compound; symmetry; case; theory; remark; computed band gap [eV]; measured
monoclinic V₂Ti₂O₇ (010) surface; No. 12; d_slab = 4.3 Å; HSE06 hybrid DFT; -; 2.59; -
orthorhombic KAgF₃ (potassium silver trifluoride); No. 62; -; GGA-PBEsol; -; 0.00; -
hexagonal ScPd₂Ga; No. 194; -; HSE06 hybrid DFT; -; 0.00; -
monoclinic Pd₂NiF₈ (100) surface; No. 12; d_slab = 13.4 Å; HSE06 hybrid DFT; not the ground state; 0.00; -
CoPS; P21/c; (010) surface, 5.3 Å film; r2SCAN meta-GGA; -; 0.34; bulk CoPS (pyrite-type derivative, tetragonal): band gap 0.4 eV (298 K)
SrIr2Ge2; I4/mmm; (100) surface, 4.2 Å film; HISS; -; 0.00; -
Al6PAs2Sb3; Cm; -; HSE12s; -; 1.46; -
tetragonal Ca₅Pd₄Au (110) surface; No. 123; d_slab = 9.9 Å; r2SCAN meta-GGA; -; 0.00; -